Simulation summary

Within r2SCAN+rVV10, Bi2GaBa (I4/mmm) is found to have an E_f of -0.6 eV/atom.
Within r2SCAN+rVV10, Au3YCa2 (Cmcm) is found to have an E_f of -0.8 eV/atom.
Ga5CuTe8 (P-42m) was studied in r²SCAN, where its E_f equals -0.4 eV/atom.
Within r2SCAN+rVV10, La6Ge2AsTe3 (C2/m) is found to have an E_f of -1.6 eV/atom.
Within r²SCAN, AgCuHgSiS4 (I-4) is found to have an E_f of -0.5 eV/atom.
Within r²SCAN, ZrHf3O (P-1) is found to have an E_f of -1.2 eV/atom.
MoW2Hf3B4 (Amm2) was studied in r²SCAN, where its E_f equals -0.6 eV/atom.
NaLi6Cu6 (Immm) was studied in r2SCAN+rVV10, where its E_f equals 0.0 eV/atom.